Calculated properties

HSE06-D3(BJ)//r2SCAN+rVV10 run on a-SiO2 (4.1 OH/nm²), reaction O-H* + Si3H8 → O-SiH2(SiH3)* + SiH4 (first ligand exchange), 1.45 nm² surface cell (remark: one patch of a glass that a learned potential made) finished: computed pre-reaction bandgap of the thin slab with surface states included = 7.32 eV, highest occupied level of the slab relative to the vacuum level before the reaction = -9.09 eV, energy of the slab's lowest unoccupied state relative to the vacuum level before reaction = -1.78 eV, computed band gap of the thin slab at the transition state (surface states included) = 4.26 eV, computed electronic gap of the thin slab model with its surface states following the reaction and release of any volatile product = 6.36 eV, E_HOMO (slab, vs. vacuum, after reaction, any gas product removed) = -8.18 eV
r2SCAN on HSE06 geometries run on cubic diamond (carbon), substitutional W (WC), charge 0, spin 1, about Td symmetry, nucleus: C with 4 C at 1.52 to 1.54 Å, 5.07 Å from the atom with the most spin, mean of 12 alike (remark: in a test radical the isotropic part was over 25% off the all-electron value) finished: A_iso(¹³C) = 1.24 MHz, dipolar ¹³C hyperfine coupling constant T (A∥ = a_iso + 2T) = 0.14 MHz
HSE06 on r2SCAN+rVV10 geometries run on non-polar orthorhombic HfO2 (space group Pbcn) co-doped with 3.12 cat.% Ba and 6.25 cat.% Ta, fully relaxed Hf29Ta2BaO64 supercell, one special quasi-random structure (remark: not checked against measurements) finished: computed band gap Eg (counting any defect levels) = 5.60 eV
rev-vdW-DF2 run on the reaction CH3CH(CH3)NCHCHNC(CH3)CH3* → CH3CH(CH3)NCHCHNC(CH2)CH3* + H* on Ni/Si-terminated NiSi(010) (axes b < a < c) (remark: not checked against measurements) finished: ΔE of reaction with adsorbates at infinite separation = -0.30 eV